We ran LDA on Al₃Sc₅N₈ [P3m1, No. 156] (remark: doubtful: it includes the strain energy of another functional's geometry) and found that its energy relative to the P-6m2 order with 75% unlike pairs is -27.95 meV/atom.